At the r2SCAN level, intermetallic BaPt2Zn2 [I4/mmm] (+1.12% shear strain between [100] and [001]) (remark: without LO-TO splitting) shows a highest phonon wavenumber at q = 0 (without LO–TO splitting) of 169 cm⁻¹.